thallium aluminum telluride TlAlTe2 [#140] by G0W0 from r2SCAN => theoretical G0W0 band gap 1.42 eV
As5 Se8 [#216] by r2SCAN+rVV10 => theoretical Eg 0.00 eV
cadmium orthosilicate(011) surface [#62] by r2SCAN => E_surf 0.71 J/m2
HfNb2C2 [R-3m] by r2SCAN => density 9.58 g cm⁻³, decomposition energy (negative if stable) 8 meV atom⁻¹, atomization energy per atom 7.67 eV atom⁻¹, density of states at the Fermi level 0.22 per eV per atom
indium aluminum phosphide In7AlP8 [#216], Zn in an interstitial position by r2SCAN+rVV10 (remark: may include the filling of a band) => interstitial zinc binding energy -2.63 eV, insertion voltage for a single Zn atom -1.31 V
strontium zirconium selenide [#62] by r2SCAN => density 5.26 g cm⁻³, decomposition energy (negative if stable) 12 meV atom⁻¹, atomization energy per atom 4.90 eV atom⁻¹
nickel orthotitanate(100) surface [#227] by RPBE => ΔE_H (RPBE) -0.50 eV, ΔE_O (RPBE) 2.06 eV, ΔE_H* − ΔE_O* (RPBE) -2.56 eV
potassium lithium aluminum phosphide K2LiAlP2 [#72], (010) facet by HSE06, as a correction to r2SCAN+rVV10 => HSE06 ionisation potential (IP) 2.04 eV, E_vac − E_CBM (HSE06, most stable face) -0.64 eV
magnesium beryllium tin arsenide MgBeSn2As4 [#82] by r2SCAN => density 4.77 g cm⁻³, decomposition energy (negative if stable) 22 meV atom⁻¹, atomization energy per atom 3.23 eV atom⁻¹
Y3AgN [Imma] by r2SCAN => ΔHf -0.92 eV atom⁻¹
As1 N3 Th3 [#160], neutral vacant N site, nitrogen chemical potential at its upper limit by r2SCAN => energy of formation 3.80 eV
Nb5 S2 Se2 [#12] by r2SCAN+rVV10 => bulk modulus B0 136 GPa
As1 Er1 Se1 [#62] by r2SCAN => bulk modulus B0 83 GPa
C2 Cd1 O6 Zn1 [#148] by r2SCAN => total magnetic moment per atom 0.00 Bohr magnetons per atom
intermetallic RhAuBe2(100) surface [#225] by r2SCAN => E_surf 1.66 J/m2
Ta5Si3N [P63/mcm], (11-21) surface by PBEsol => E_surf 2.48 J/m2